Co3RuAg6Cu6 (#6) / GGA-PBEsol / near-Fermi-level density of states (DOS, window half-width ≈ 0.4 eV) 0.699 states/eV per atom / spin polarization near the Fermi level -45.81 % / largest local magnetic moment (spin contribution) 1.751 μ_B / ΔH_mix relative to Co2Ag3Cu3 (R-3m) and Ru2Ag3Cu3 (R-3m) 1.724 meV per atom